HSE06-D3(BJ)//r2SCAN+rVV10 run on a-HfO2 (6.7 OH/nm²), tetrakis(dimethylamido)hafnium adsorbed on a full inhibitor layer of (3-aminopropyl)triethoxysilane (bound by APTES + H* → SiC7H18NO2* + C2H6O; 1.7 per nm²), less one molecule per cell,, 1.19 nm² surface unit cell (remark: not checked against measurements; one patch of a glass that a learned potential made; the reference layer relaxed to a lower form) finished: molecular adsorption energy (negative if bound) = -1.51 eV